Calculated properties

DFT (PBEsol) predicts that lanthanum monochloride in P6_3/mmc has an ωln of 14.8 meV and a product λ⟨ω²⟩ of EPC constant and mean square phonon frequency of 71 meV².

DFT (PBEsol) gives SrCuGe3 in I4mm an ωln of 13.1 meV, a London penetration depth λL in the clean limit of 44 nm, a ξ0 (clean limit) of 5918 nm and a product λ⟨ω²⟩ of EPC constant and mean square phonon frequency of 97 meV².

DFT (PBEsol) predicts that Hf2Ta5Pd in P4/mmm has an ωln of 12.8 meV, a London penetration depth λL in the clean limit of 48 nm, a ξ0 (clean limit) of 78 nm, a superconducting gap variation over the Fermi surface of 46 % and a product λ⟨ω²⟩ of EPC constant and mean square phonon frequency of 150 meV².

DFT (PBEsol) predicts that LaRu2Ga2B in P4/mmm has an ωln of 18.4 meV and a product λ⟨ω²⟩ of EPC constant and mean square phonon frequency of 85 meV².

DFT (PBEsol) predicts that Ca3Ni4In4 in I-43m has an ωln of 11.3 meV and a product λ⟨ω²⟩ of EPC constant and mean square phonon frequency of 57 meV².

DFT (PBEsol) gives SrCuSn2Ge in I4mm an ωln of 9.9 meV and a product λ⟨ω²⟩ of EPC constant and mean square phonon frequency of 54 meV².

DFT (PBEsol) predicts that AcOsN3 in Pm-3m has an ωln of 19.1 meV, a London penetration depth λL in the clean limit of 42 nm, a ξ0 (clean limit) of 161 nm, a superconducting gap variation over the Fermi surface of 31 % and a product λ⟨ω²⟩ of EPC constant and mean square phonon frequency of 794 meV².

DFT (PBEsol) predicts that LiAl2 in I4/mmm has an ωln of 22.7 meV, a London penetration depth λL in the clean limit of 31 nm, a ξ0 (clean limit) of 1123 nm and a product λ⟨ω²⟩ of EPC constant and mean square phonon frequency of 320 meV².

r2SCAN meta-GGA predicts that Zr5Pb3Se in P6_3/mcm has an ωln of 13.6 meV and a r2SCAN product λ⟨ω²⟩ of EPC constant and mean square phonon frequency of 60 meV².

DFT (PBEsol) predicts that HfBeB in P6_3/mmc has an ωln of 31.7 meV, a London penetration depth λL in the clean limit of 40 nm, a ξ0 (clean limit) of 1297 nm and a product λ⟨ω²⟩ of EPC constant and mean square phonon frequency of 879 meV².

DFT (PBEsol) gives LaPb2 in Cmmm an ωln of 7.1 meV, a London penetration depth λL in the clean limit of 58 nm, a ξ0 (clean limit) of 1536 nm and a product λ⟨ω²⟩ of EPC constant and mean square phonon frequency of 37 meV².

DFT (PBEsol) gives L10 PtZn an ωln of 12.1 meV and a product λ⟨ω²⟩ of EPC constant and mean square phonon frequency of 33 meV².

DFT (PBEsol) gives La3Th in P4/mmm an ωln of 6.8 meV, a London penetration depth λL in the clean limit of 70 nm, a ξ0 (clean limit) of 13 nm, a superconducting gap variation over the Fermi surface of 26 % and a product λ⟨ω²⟩ of EPC constant and mean square phonon frequency of 102 meV².

DFT (PBEsol) gives LaIrAlSi in Cmcm an ωln of 10.9 meV, a London penetration depth λL in the clean limit of 59 nm, a ξ0 (clean limit) of 96 nm, a superconducting gap variation over the Fermi surface of 33 % and a product λ⟨ω²⟩ of EPC constant and mean square phonon frequency of 226 meV².

DFT (PBEsol) gives La3AcTe2 in I4mm an ωln of 9.3 meV, a London penetration depth λL in the clean limit of 77 nm, a ξ0 (clean limit) of 85 nm, a superconducting gap variation over the Fermi surface of 102 % and a product λ⟨ω²⟩ of EPC constant and mean square phonon frequency of 78 meV².

DFT (PBEsol) predicts that AcAu in Cmcm has an ωln of 7.1 meV and a product λ⟨ω²⟩ of EPC constant and mean square phonon frequency of 23 meV².

DFT (PBEsol) gives LaRhGeSi in Cmcm an ωln of 12.7 meV, a London penetration depth λL in the clean limit of 55 nm, a ξ0 (clean limit) of 185 nm, a superconducting gap variation over the Fermi surface of 29 % and a product λ⟨ω²⟩ of EPC constant and mean square phonon frequency of 192 meV².

DFT (PBEsol) gives RaPdTl in P-62m an ωln of 6.1 meV, a London penetration depth λL in the clean limit of 72 nm, a ξ0 (clean limit) of 320 nm, a superconducting gap variation over the Fermi surface of 20 % and a product λ⟨ω²⟩ of EPC constant and mean square phonon frequency of 31 meV².

r2SCAN meta-GGA predicts that SrRhH3 in Pm-3m has an ωln of 76.5 meV and a r2SCAN product λ⟨ω²⟩ of EPC constant and mean square phonon frequency of 2178 meV².

DFT (PBEsol) predicts that SrZn2 in Imma has an ωln of 9.2 meV, a London penetration depth λL in the clean limit of 64 nm, a ξ0 (clean limit) of 933 nm and a product λ⟨ω²⟩ of EPC constant and mean square phonon frequency of 59 meV².

DFT (PBEsol) predicts that ZrRu2Si2 in I4/mmm has an ωln of 13.7 meV, a London penetration depth λL in the clean limit of 47 nm, a ξ0 (clean limit) of 1759 nm and a product λ⟨ω²⟩ of EPC constant and mean square phonon frequency of 161 meV².

DFT (PBEsol) gives SrTaN2 in R-3m an ωln of 23.4 meV, a London penetration depth λL in the clean limit of 50 nm, a ξ0 (clean limit) of 56 nm, a superconducting gap variation over the Fermi surface of 21 % and a product λ⟨ω²⟩ of EPC constant and mean square phonon frequency of 1106 meV².

DFT (PBEsol) gives ScZrRhPd in F-43m an ωln of 9.3 meV, a London penetration depth λL in the clean limit of 49 nm, a ξ0 (clean limit) of 93 nm, a superconducting gap variation over the Fermi surface of 52 % and a product λ⟨ω²⟩ of EPC constant and mean square phonon frequency of 119 meV².

DFT (PBEsol) predicts that Zr6PdSb2 in P-62m has an ωln of 14.9 meV, a London penetration depth λL in the clean limit of 72 nm, a ξ0 (clean limit) of 1892 nm and a product λ⟨ω²⟩ of EPC constant and mean square phonon frequency of 109 meV².